{"formula": "(100) HfO2 surface", "sg": "No. 137", "case": "7.1 Å film", "xc": "AM05", "remark": "doubtful: it includes the strain energy of another functional's geometry", "surface energy [J/m2]": 1.11}
{"formula": "(010) Al3PAsSb surface", "sg": "No. 8", "case": "4.1 Å film", "xc": "PBEsol", "mean distance to the nearest neighbour [Å]": 2.380, "distance between the film's outermost nuclei [Å]": 3.079, "shortest distance between two atoms [Å]": 2.297}
{"formula": "Zr2CN", "sg": "P4/mmm", "xc": "r2SCAN", "lattice constant a [Å]": 3.288, "lattice constant c [Å]": 4.645}
{"formula": "MoSeTe", "sg": "No. 187", "case": "neutral V_{Mo} (next to 6 Te), 24-atom cell, from the pure elements", "xc": "LDA", "remark": "doubtful: it includes the strain energy of another functional's geometry", "formation energy [eV]": 3.10}
{"formula": "(110) zinc-blende GaP surface", "case": "17.3 Å film", "xc": "PBEsol", "surface energy [J/m2]": 0.89, "experimental value": "surface energy 1.5 J/m² (single crystal, (110) face, indentation bend fracture)"}
{"formula": "L12 In3Sc", "case": "neutral V_{Sc}, 32-atom cell, Sc-rich", "xc": "PBEsol", "formation energy [eV]": 1.82}
{"formula": "CdCrTe2", "sg": "R3m", "case": "(010) surface, 8.9 Å film", "xc": "PBE", "net magnetic moment [μB/atom]": 0.98}
{"formula": "(010) ordered NbAs0.5P0.5 surface", "sg": "No. 7", "case": "14.3 Å film", "xc": "PBE", "remark": "doubtful: the gap is so narrow that the bands may be crossed or inverted", "theoretical band gap [eV]": 0.04}